First-principles data

Within LDA, the (110) surface of tetragonal LaVO4 in I41/amd (10.5 Å film) is found to have an ionization energy of 7.4 eV.
a wurtzite germanium carbide(10-10) slab (H-passivated thin film, t = 11.3 Å) was studied in r2SCAN, where its ionization energy equals 4.5 eV.
An ultrathin sheet of SiSeS was studied in PBEsol, where its ionization energy equals 6.2 eV.
a Cd2Zn3S3Te2(11-20) slab in R3m (8.2 Å slab) was studied in PBEsol, where its ionization energy equals 5.4 eV.
Within PBEsol, an ordered In0.2Ga0.8P(010) slab in Cm (3.9 Å slab) is found to have an ionization energy of 5.5 eV.
Within PBEsol, the (11-20) surface of CuPt-ordered InAlP2 in R3m (4.0 Å film) is found to have an ionization energy of 5.8 eV.
Within SCAN, a sodium chloride(001) slab (8.4 Å slab) is found to have an ionization energy of 7.1 eV. Experimentally, NaCl (Fm-3m) has an ionisation energy of 8.54 eV (photoelectric threshold).
Within r2SCAN, a sheet of Pt2Pd2Se4Te3S (remark: doubtful) is found to have an ionization energy of 5.3 eV.
a K2AgTaS4(010) slab in Fddd (13.5 Å slab) was studied in LAK, where its ionization energy equals 5.3 eV.
Within rVV10, an ultrathin sheet of ScBiSb2Te6 in Cm (2-layer slab) (remark: doubtful) is found to have an ionization energy of 5.6 eV.
an indium phosphide(110) slab (10.4 Å slab) was studied in HSE06@PBE, where its ionization energy equals 5.6 eV. Experiment gives it an ionisation energy of 5.69 eV ((110) face, photothreshold).
a half-Heusler TiPtGe(110) slab in F-43m (8.4 Å slab) was studied in optB88-vdW, where its ionization energy equals 4.5 eV.
An ultrathin sheet of germanium diselenide was studied in PBE, where its ionization energy equals 4.9 eV.
Within PBE, an ultrathin sheet of ordered GaSe0.5S0.5 (remark: doubtful) is found to have an ionization energy of 5.4 eV.
Within PBE, the (100) surface of Ga2AlSb3 in Imm2 (6.6 Å film) is found to have an ionization energy of 4.7 eV.
A thin (10-10)-oriented layer of zinc telluride (roughly 11 Å in thickness, outermost Te sites occupied by S) was studied in PBE, where its ionization energy equals 5.5 eV.
Within optB88-vdW, a sheet of 2H-WTe2 in P63/mmc (1 layer) is found to have an ionization energy of 4.8 eV.
The (110) surface of BNbO4 in I41/amd (4.4 Å film) was studied in LDA, where its ionization energy equals 8.1 eV.
A sheet of SnGeSe2 was studied in HSEsol (remark: doubtful), where its ionization energy equals 5.2 eV.
Within LDA, a sheet of GeTiO3 in R-3 (2 layers) is found to have an ionization energy of 5.6 eV.
a gallium nitride(10-10) slab (5.6 Å slab) was studied in PBE, where its ionization energy equals 5.7 eV. Experimentally, GaN (P63mc) has an ionisation energy of 7.5 eV (p-type; sum of electron affinity and band gap).
The (11-20) surface of wurtzite AlN in P63mc (6.3 Å film) was studied in PBE, where its ionization energy equals 5.8 eV. In experiments on AlN (P63mc), the ionisation energy is 9.5 eV (air-exposed epitaxial film, unchanged after sputter and anneal, synchrotron ARUPS).
a zinc-blende Si0.5Ge0.5(110) slab (H-passivated thin film, t = 7.9 Å) was studied in WC, where its ionization energy equals 4.6 eV.
a Bi3SbS2Te4(010) slab in Cm (8.4 Å slab) was studied in BLYP, where its ionization energy equals 4.2 eV.